rev-vdW-DF2//r2SCAN+rVV10 predicts that the reaction MoO2Cl2 → MoO2Cl* + Cl* on wurtzite-type CoO(0001) surface with a bridging OH coverage of 5.7 nm⁻² (model of the native oxide of Co) (A = 1.40 nm² per cell) (remark: not checked against measurements; other bonds change too; this method nearly closes the oxide's gap) has a reaction energy (from the separated reactants to the adsorbed products) of -2.73 eV.

r2SCAN gives an O atom (bonded to 1 In, 1 Ga and 1 Zn; to 1 In, 1 Ga and 2 Zn without the defect; 3.38 Å from the defect) at an O vacancy holding one H (charge +1; as H on metal; the missing O was bonded to 2 Ga and 2 Zn; nearest metals Zn at 1.6 Å, Zn at 2.2 Å, Ga at 2.3 Å, Ga at 2.6 Å and Ga at 3.5 Å) in a-InGaZnO4 (cooling rate 3 K/ps) (remark: such values missed their lab check; a learned potential made the glass) a quadrupole coupling C_Q of ¹⁷O of 3.41 MHz and a field-gradient asymmetry η of 0.16.

PBEsol gives the band of the O-H stretch of OH bonded to Hf (one mode per cell) at the reacting site before the step O-H* + SiMe3Cl → O-SiMe3* + HCl on hydroxylated monoclinic HfO2(-111), with 2.3 terminal OH and 2.3 bridging OH per nm² (1.3 nm² cell) (remark: such values missed their lab check in r2SCAN+rVV10) a harmonic wavenumber of 3704 cm-1.

r2SCAN+rVV10 predicts that pseudomorphic Ru on bare TiC(100) (1 monolayer) has a work function of 3.73 eV, a shortest distance from the first layer to substrate C of 1.87 Å, a Bader charge per atom of the first layer of -0.19 e, a magnitude of the top layer's Hirshfeld spin moment per atom of 0.00 μB and a top layer's d-band centre relative to the Fermi level of -0.99 eV.

r2SCAN+rVV10 gives a C atom (bonded to 2 H, C and Al; one of 3 alike) of intact adsorbed AlEt3 on amorphous SiO2 with 4.1 OH per nm² (coverage 0.69 per nm²) (remark: one small patch, and a learned potential made the glass; the surface is metastable, as it has a lower form; at best metastable, as a reacted form is lower) a bond length C-H of 1.10 Å, a bond length C-C of 1.54 Å, a bond length C-Al of 1.98 Å and a height above the adsorbate-free surface's top heavy atom of 0.5 Å.

r2SCAN gives N on O's site next to a vacancy of Sc in cubic Sc2O3 (Ia-3) (charge +2, C1 symmetry, atom: the defect's N, with 2 O as neighbours) a bond angle O-N-O of 114 degrees.

scalar-relativistic ωB97M-V gives an isolated neutral N–Kr atom pair (energies in the center-of-mass system, collision at zero impact parameter, lowest state found) (remark: not checked against measurements) a distance of closest approach (at 1000 eV) of 0.4042 Å and a distance of closest approach (at 3000 eV) of 0.2563 Å.

ωB97X-D3(BJ) predicts that the product complex (PC) for the ligand exchange IrF6(g) + Zn(C2H5)2(g) → Ir(C2H5)F5(g) + Zn(C2H5)F(g) (total spin 3/2) has a net spin population on the first reactant's atoms of 2.07.

B3LYP-D4/C-PCM with 12 explicit outer waters gives the aqueous [Ni(SO4)(H2O)5] complex (octahedral, triplet, ligand bound by 1 sulfuryl O; ligand, in any protonation state: sulfate) a mean bond length from Ni to the ligand's sulfuryl O of 2.078 Å, a mean bond length from Ni to water of 2.100 Å, a number of hydrogen bonds donated to the outer waters of 7 and a number of hydrogen bonds accepted from the outer waters of 8.

RPBE//r2SCAN+rVV10 gives the reaction 1/2 H2(g) → H(surface) on H-covered Cu(110) at a coverage of 2.8 H atoms/nm², starting from the clean surface (surface area of 0.72 nm² per cell) (remark: r2SCAN+rVV10 missed its lab check) a mean reaction energy (from zero up to this coverage) of 0.01 eV and a mean reaction energy (from 1.4 per nm² up to this coverage) of 0.00 eV.

rev-vdW-DF2 predicts that a 3-layer stack of WSe2 in AbA CaC AbA stacking (sites lettered from the bottom, anions in capitals) (remark: not checked against measurements) has a valence band maximum relative to the vacuum above of -5.168 eV and a conduction band minimum relative to the vacuum above of -3.992 eV.

transition-state theory on r2SCAN+rVV10 predicts that the reaction Hf(NMe2)4 → C8H23HfN4* + H* (by C-H scission; Hf(NMe2)4 = tetrakis(dimethylamido)hafnium) at a full inhibitor layer of butanethiol (bound by BuSH → C4H9S* + ½ H2; 5.7 per nm²), less one molecule per cell, on clean (0001) surface of ruthenium (1.57 nm² surface unit cell, gas-phase pressure of 10 Pa) (remark: not checked against measurements; a product has no bond to the surface, and might desorb; an unconfirmed saddle; with estimated vibrations) has a log10 of the reverse rate constant in s⁻¹ (250 °C) of 2.4.

PBEsol ΔSCF on r2SCAN+rVV10 geometries predicts that an F atom (in F5Mo; bonded to Mo, and to Co of the surface; one of 2 alike) of the adsorbed product of the step MoF6 → MoF5* + F* on bare Co(0001) (coverage 1.19 per nm²) (remark: its lab check passed, but had no case like this; the product may have lower forms) has a core-level F 1s binding energy (from the Fermi level, calibrated to one measured line) of 684.02 eV.

rev-vdW-DF2 predicts that Te-substitutional Mo in freestanding ML 2H-MoTe2 (remark: such values missed their lab check) has a transition level above valence band (0/-1) of 0.89 eV, a transition level below conduction band (0/-1) of 0.22 eV, a transition level relative to the vacuum level (0/-1) of -4.19 eV, a transition level above valence band (-1/-2) of 1.68 eV, a transition level below conduction band (-1/-2) of -0.57 eV and a transition level relative to the vacuum level (-1/-2) of -3.40 eV.

RPBE//r2SCAN+rVV10 predicts that the clean RuAl(110) surface after uptake of 16.0 Cl atoms/nm² (surface area of 1.00 nm² per cell) (remark: a rebuilt layer, which a real surface needn't reach; r2SCAN+rVV10 missed its lab check on level shifts; r2SCAN+rVV10's magnetism here may be an artefact) has a work function of 7.14 eV and a change in work function from the unmodified surface of 2.56 eV.

ωB97X-V gives the transition state of the gas-phase reaction MoO2Br2 + Si(NH2)4 → MoO(OSi(NH2)3)(NH2)Br2 (singlet path; second reactant: a molecular model of an amino group; surface modeled: silicon nitride) (remark: another of the model's groups binds in the highest saddle, which may lie too low) a magnitude of the imaginary frequency of 51 cm-1, a Mo-N distance (additional bond between the two reactants) of 2.45 Å, a Mo-N Mayer bond order (additional bond between the two reactants) of 0.37 and a total Hirshfeld charge on the first reactant's atoms of -0.16 e.

r2SCAN-D4/SMD//B3LYP-D4 gives the solution-phase reaction CH3C(O)OOH + SiH(OH)(GeH3)2 → CH3COOH + SiH(OH)(GeH3)(OGeH3) (solvent: water) (purely implicit solvation in pure water, undissociated molecules at 1 M) (remark: checked against only a few measurements) a Gibbs energy of reaction at 25 °C of -438.4 kJ/mol.

detailed balance with unit sticking on RPBE//rev-vdW-DF2 predicts that adsorbed Al(CH3)Cl2 on Ni(111) (remark: the same calculation in rev-vdW-DF2 missed its lab check on binding energies; a bond is so stretched that an adsorbate may be little more than its pieces; some starts fell apart, so it may be short-lived) has a log10 of the desorption rate constant in s⁻¹ (200 °C) of 12.0, a log10 of the desorption rate constant in s⁻¹ (300 °C) of 12.8 and a log10 of the desorption rate constant in s⁻¹ (400 °C) of 13.3.

harmonic transition-state theory on optB88-vdW//rev-vdW-DF2 gives the reaction Ir(EtCp)(cod)* → Ir(cyclo[CCH2CH2CHCHCH2CH2CH])(EtCp)* + H* on Ir(111) precovered with 1.2 (EtCp) per nm² (1.61 nm² cell, cod: 1,5-cyclooctadiene) (remark: the same calculation in rev-vdW-DF2 missed its lab check on clean surfaces' barriers; may be too fast, as any rise to the separated fragments isn't counted) a log10 of the forward rate constant in s⁻¹ (200 °C) of 5.7, a log10 of the forward rate constant in s⁻¹ (300 °C) of 6.9 and a log10 of the forward rate constant in s⁻¹ (400 °C) of 7.8.

rev-vdW-DF2 gives CH3CH2CH2CH2 adspecies on the Si termination of Mo3Si(110) (remark: this method missed its lab check) a formation energy (against CH4(g) and H2(g)) of 1.76 eV.

scalar-relativistic LDA gives an isolated pair of neutral Te atoms (lowest electronic state found, relative to the separate atoms) (remark: not checked against measurements) an interaction energy (0.35 Å apart) of 9749.4 eV, an interaction energy (0.4 Å apart) of 6836.3 eV, an interaction energy (0.45 Å apart) of 4938.0 eV, an interaction energy (0.5 Å apart) of 3650.6 eV, an interaction energy (0.6 Å apart) of 2051.9 eV and an interaction energy (0.7 Å apart) of 1212.1 eV.

r2SCAN gives a Zn atom (bonded to 4 O at 1.93 to 2.05 Å) (the 3rd highest in coupling of 3 such) in amorphous InZnO_x (In/Zn = 1/5) (quenched structure 2, no defects) (remark: such values missed their lab check; a learned potential made the glass) a quadrupole coupling C_Q of ⁶⁷Zn of -17.2 MHz and a field-gradient asymmetry η of 0.46.

transition-state theory on ωB97M-V//r2SCAN+rVV10 predicts that the reaction [C2H3O2]* + Mo(CO)6 → [C2H3O2]Mo(CO)5* + CO at a full inhibitor layer of acetic acid (bound by AcOH + NH2* → C2H3O2* + NH3; 4.3 per nm²), less one molecule per cell, on amorphous Si3N4 with 4.3 NH2 and 4.3 NH per nm² (1.16 nm² cell, gas at 10 Pa) (remark: not checked against measurements; its edge-sharing tetrahedra may be unusually reactive; one patch of a glass that a learned potential made; the slab has a lower form; with estimated vibrations) has a Arrhenius activation energy of the reaction from the adsorbed state (250 °C) of 1.21 eV, a log10 of the rate constant of the reaction from the adsorbed state in s⁻¹ (250 °C) of 1.2, a log10 of the reverse rate constant in s⁻¹ (250 °C) of 6.4 and a log10 of the reaction probability per collision (250 °C) of -9.9.

r2SCAN+rVV10 predicts that one NH3 molecule on free-standing graphene with a ten-atom hole (two fused rings) whose 8 rim atoms each carry one H (at the transition state for passing through) has a shortest distance from the molecule's H to the sheet's C of 2.51 Å, a longest N-H bond length in the molecule of 1.015 Å, a widening of the opening (mean in-plane move of the nearest atoms away from the guest) of 0.11 Å, a largest displacement of an atom of the sheet of 1.12 Å, a deformation energy of the sheet of 0.18 eV and a net spin moment of 0.00 μB.